| formula | symmetry | case | functional | remark | result |
|---|---|---|---|---|---|
| ScF3(100) (5-fold-coordinated site) | - | reaction Sc(SCH3)2* + F* → Sc vacancy + ScF(SCH3)2(g) at a top Sc atom (originally bonded to 5 F), 1.62 nm² cell | HSE06-D3(BJ)//r2SCAN+rVV10 | not checked against measurements; a state may be metastable; includes a rearrangement of the surface; the vacancy's form may be peculiar to r2SCAN+rVV10 | etch product desorption energy 6.27 eV |
| beta-Ga2O3 | - | (Zr_Ga–N_O) defect complex, in its lowest form at each charge | DD-r2SCAN | the pair may not be bound; the supercell may bias an open shell's anisotropy; not checked against measurements | slope of defect formation energy vs. (001) biaxial tensile strain, charge state +1, Fermi level at VBM -232 meV/%; first derivative of the defect formation energy with respect to tensile strain, [100] uniaxial stress, q = +1, Fermi level pinned at the top of the valence band -58 meV/% |
| CH3CH2I(ads) → CH3CHI(ads) + H(ads) on Ru(0001) at a F precoverage of 11.8 nm⁻² | - | 1.02 nm² cell | harmonic transition-state theory on rev-vdW-DF2 | this method missed its lab check on clean surfaces' barriers; the barrier may be far too high, as the path may not begin at the reactant's lowest pose | log10 of the forward rate constant in s⁻¹ at 200 °C -5.7; log10 of the forward rate constant in s⁻¹ at 300 °C -2.6; log10 of the forward rate constant in s⁻¹ at 400 °C -0.4; log10(k_rev/s⁻¹) at 300 °C, per site at unit coverages 10.6; log₁₀ of the reaction probability per gas-surface collision at 300 °C, without blocking by the layer -8.0 |
| the aqueous cleavage of the Si-O bond of Si(OSiH3)F2-OSiH3 (a cluster model of SiO2) by acid hydrolysis with H3O⁺ | - | 1 further explicit water, etchant at 1 mol/L, associative path | LC-ωPBE-D3(BJ)/SMD//B3LYP-D4 | this method missed its lab check; with so few waters the barrier may be far off | maximum Gibbs energy rise from the reactants or any minimum to a later transition state at 25 °C 104.3 kJ/mol; log10(k_Eyring/s⁻¹) per bond at 25 °C with 1 mol/L etchant -5.5 |
| Hf at the symmetric Σ17 [001] tilt grain boundary with (530) boundary plane in bcc Mo | - | substituting on the most open Mo site, one solute atom per 0.87 nm² | DFT-r2SCAN | this method missed its lab check | segregation energy from substitutional solution in bulk molybdenum (negative when the solute is bound) -0.52 eV |
| Co | Fm-3m | solute Ag on the (111) surface, unreconstructed, with the B step (close-packed, with a triangular microfacet), on the vicinal (332) surface with terraces 11.3 Å wide, one Ag per 7.3 Å of step, with Ag as an adatom on the terrace, in an hcp hollow | DFT-PBEsol | converged only to about 0.04 eV | work function minus that of the bare surface -0.52 eV |
| CCHCHCC adsorbed on Rh(211) precovered with 16.9 O per nm² | - | 1.07 nm² cell | rev-vdW-DF2 | this method missed its lab check on clean surfaces; the surface itself rearranges; the layer rearranges into a higher form than its reference, and a lower one may exist; the layer has a lower arrangement that the search missed; may include a further rebuilding of the surface; the layer is metastable | formation energy with CH4(g) and H2(g) as reference states 7.40 eV; coverage-induced change in adsorption energy from the clean surface (positive if weaker) 2.48 eV |
| amorphous phase of In-Ga-Zn-O with 10:1:1 cation stoichiometry | - | In atom (bonded to 5 O; 2.45 Å from the defect) at an O vacancy (charge +2; the missing O was bonded to 4 In; nearest metals In at 2.1 Å, In at 2.2 Å, In at 2.5 Å, In at 2.7 Å and In at 3.0 Å) | LAK on r2SCAN geometries | such values missed their lab check, which had only other elements; a learned potential made the glass; includes a lasting rearrangement of the glass | C_Q(¹¹⁵In) 260 MHz |
| Ta(NH2)3F2 + NH3 → Ta(NH2)4F + HF (gas-phase protonolysis) | - | - | collision-limit rate theory on ωB97M-V//ωB97X-D3(BJ) | this method missed its lab check on rates; no saddle was found, and the real rate may be far lower | log₁₀ of the upper-bound fraction of reactive collisions at 100 °C (infinite-pressure limit) -15.8; log₁₀ of the upper-bound fraction of reactive collisions at 200 °C (infinite-pressure limit) -12.5; log₁₀ of the upper-bound fraction of reactive collisions at 300 °C (infinite-pressure limit) -10.3; log₁₀ of the upper-bound fraction of reactive collisions at 400 °C (infinite-pressure limit) -8.8 |
| pristine Cu(111) | - | surface Cu atom (bonded to 9 Cu, and to O of the adsorbate; 0.1 Å above the adsorbate-free surface's top heavy atom) beside intact adsorbed Si(OEt)4, coverage 0.67 per nm² | PBEsol ΔSCF on r2SCAN+rVV10 geometries | its lab check passed, but had no case like this | E_B(Cu 2p3/2) (E_F = 0, calibrated to one experimental line) 932.49 eV; Cu 2p3/2 chemical shift referenced to the substrate's own Cu 2p3/2 line -0.32 eV |
| saddle point of the gas-phase protolysis reaction MoOF4 + (CH3)2NNH2 → MoO(CH3N(CH3)NH)F3 + HF | - | singlet path | ωB97X-D3(BJ) | - | magnitude of the imaginary wavenumber 816 1/cm; Hirshfeld fragment charge (first reactant) -0.42 e |
| F-terminated m-ZrO2(-111) (18.0 F nm⁻²) | - | reaction Zr* + 4 F* + N2H4(g) → Zr vacancy + ZrF4(N2H4)(g) at a top Zr atom (originally bonded to 6 F; already out on the surface, 6.4 Å from its lattice site), in a rebuilt form of the surface, 1.33 nm² cell | HSE06-D3(BJ)//r2SCAN+rVV10 | not checked against measurements; the surface has many rebuilt forms, and lower ones may exist; the surface is metastable, as it has a lower form | ΔE_rxn per atom removed (overall reaction) 1.43 eV |
| amorphous phase of In-Ga-Zn-O with 1:2:1 cation stoichiometry | - | Zn atom (with a share of the trapped electrons; neighbours O at 1.94, 1.97 and 2.00 Å; nearest metal Ga at 2.51 Å; 1.54 Å from the defect) at an O vacancy (charge 0; the missing O was bonded to 2 In and 1 Ga; nearest metals Zn at 1.5 Å, Ga at 1.8 Å, In at 2.2 Å, In at 2.4 Å and In at 3.7 Å) | LAK on r2SCAN geometries | such values missed their lab check; a learned potential made the glass | C_Q (e²qQ/h) of ⁶⁷Zn 12.3 MHz; η (EFG) 0.73 |
| surface reaction cyclo[CH(SiH)CHCHCHCH](ads) → Cp(ads) + SiH(ads) on Si-terminated HfSi(210) (b < c < a setting) | - | - | harmonic transition-state theory on optB88-vdW//rev-vdW-DF2 | the same calculation in rev-vdW-DF2 missed its lab check on barriers | log10 of the forward rate constant in s⁻¹ at 200 °C 7.9; log10 of the forward rate constant in s⁻¹ at 300 °C 8.9; log10 of the forward rate constant in s⁻¹ at 400 °C 9.6; log10(k_rev/s⁻¹) at 300 °C, per site at unit coverages 5.2 |
| W(NtBu)2(NMe2)2 adsorbed on hydroxylated bixbyite In2O3(111), with 3.4 bridging OH per nm² | - | coverage 0.56 per nm², intact | r2SCAN+rVV10 | a bond of the surface opens | total Bader charge summed over the adsorbate atoms, net of nuclear charge 0.10 e; vacuum level shift ΔE_vac due to adsorption -0.30 eV |
| monoclinic HfO2 | - | (H_i–Y_Hf) defect complex, net spin 1 μB at charge -1 and 0 μB at charge -2, in a metastable form at charge -1 | HISS | one charge is never the lowest (negative U); the pair isn't bound at some charges; the host also self-traps holes; such values missed their lab check | FWHM at 0 K of the luminescence from hole capture by a centre of charge -2 0.57 eV |
| HfN | Fm-3m, no. 225 | Os_Hf defect | DFT-r2SCAN | - | QTAIM atomic charge q(Os) -0.15 e; Os site moment, m(Os) 0 μ_B; relaxation volume 5.4 Å³; shortest Os-N interatomic distance 2.01 Å; shortest Os-Hf interatomic distance 2.52 Å |
| hydroxylated anatase TiO2(001) at a terminal OH coverage of 4.7 nm⁻² | - | Cl atom (in AlCl2; bonded to Al; accepting an H bond from O; one of 2 alike) of the adsorbed product of the step O-H* + AlCl3 → O-AlCl2* + HCl, coverage 0.78 per nm² | r2SCAN+rVV10 | the real surface's full reconstruction is left out; the product may have lower forms | Cl–Al bond length 2.13 Å; H···acceptor distance of the hydrogen bond accepted from O 2.29 Å; vertical offset Δz from the highest non-H atom of the pre-adsorption surface 2.3 Å |
| reaction SiCl3N(C(CH3)(NCH3))(CH3)* → Me-amd* + SiCl3* on Ni/Si-terminated NiSi(010) (axes b < a < c) | - | Me-amd: N,N'-dimethylacetamidinate | RPBE//rev-vdW-DF2 | may include a sideways shift of the top layer, which this method favours; the saddle is mainly another motion than the bond's breaking | E_TS − E(gas-phase reactant) 1.44 eV |
| clean ZrN(100) surface after uptake of 14.3 Br atoms/nm² | - | 0.84 nm² cell | r2SCAN+rVV10 | a rebuilt layer, which a real surface needn't reach; from a provisional projection; its electronic state is in doubt | mean Br-Zr ICOHP for added bromine bonded to 2 Zr -2.69 eV; average Br–Zr ICOBI of added Br atoms coordinated to 2 Zr 0.50 |
| amorphous In-Ga-O with In:Ga = 1:5 | - | O atom (bonded to 3 Ga; to 2 Ga without the defect; 3.92 Å from the defect) at interstitial H (charge -1; as a hydroxyl; nearest metals Ga at 2.2 Å, Ga at 2.3 Å, Ga at 2.3 Å, Ga at 2.6 Å and Ga at 2.7 Å) | DFT-r2SCAN | such values missed their lab check; a learned potential made the glass; metals trap two of the electrons, and in HSE06 such forms are almost never as stable as charge +1; includes a lasting rearrangement of the glass | ¹⁷O quadrupolar coupling constant C_Q 5.66 MHz; η (EFG) 0.69 |
| baddeleyite (ZrO2) | - | Ga_Zr defect, charge -1, no free-carrier scattering, 1e20 defects/cm³ | HSE06 (partly with r2SCAN force constants) + T-matrix and Boltzmann transport | the same calculation in r2SCAN missed its lab check on dopants that give free carriers; the defect's scattering is probably a little low; the host's anharmonic force constants fit less well than usual | average inverse phonon lifetime due to defects at 1.5 THz 2.3 ns⁻¹; average inverse phonon lifetime due to defects at 2 THz 9.5 ns⁻¹; average inverse phonon lifetime due to defects at 4 THz 85 ns⁻¹ |
| amorphous In-Ga-Zn oxide (In:Ga:Zn = 3:2:1) | - | O atom (of a hydroxyl; neighbours Ga at 1.87 Å (which has 4 O), In at 2.18 Å (6 O); H at 1.028 Å; 1.03 Å from the defect) at interstitial H (charge +1; as a hydroxyl; nearest metals Ga at 2.3 Å, Zn at 2.5 Å, Ga at 2.7 Å, In at 2.7 Å and Ga at 3.0 Å) | LAK on r2SCAN geometries | such values missed their lab check; a learned potential made the glass | ¹⁷O quadrupolar coupling constant C_Q 4.85 MHz; η (EFG) 0.38 |
| Se vacancy near the interface of amorphous Al2O3 on monolayer WSe2 | - | 1.6 Å into the monolayer WSe2 from interface 1, at a site bonded to 3 W | HSE06+D3(BJ) | one site in one model; one charge is only metastable; includes a wider rearrangement of the stack; this method missed its lab check | ε(-1/-2) − E_VBM (monolayer WSe2) 1.86 eV; thermodynamic (-1/-2) charge-state transition level below the CB minimum of single-layer WSe2 -0.11 eV; thermodynamic charge-state transition energy (-1/-2) measured from the valence band top of amorphous Al2O3 4.29 eV; E_C − E_t (-1/-2, a-Al2O3) 1.15 eV |